crystal & functional & result \\
\hline
an adatom of Ga on free-standing monolayer 2H-MoS2 & DFT-HSE06 & ground-state charge for electron chemical potential at midgap 1 e; upper limit of the stable charge-state range 1 e; stable charge state, min. 0.00 e \\
iron atom replacing tellurium in a free-standing 2H-MoTe$_2$ monolayer & r²SCAN+rVV10 & ground-state charge for electron chemical potential at midgap 0.00 e \\